With r2SCAN+D4, we obtain for ordered Mg₀.₂₅Zn₁.₇₅Si in P4̄3m a Mg₂Si–Zn₂Si mixing energy (Fm3̄m endmembers as reference) of 6.448 meV/atom. With AM05, we obtain for MgZnSi in F4̄3m (remark: doubtful) a Mg₂Si–Zn₂Si mixing energy (Fm3̄m endmembers as reference) of -1.663 meV/atom.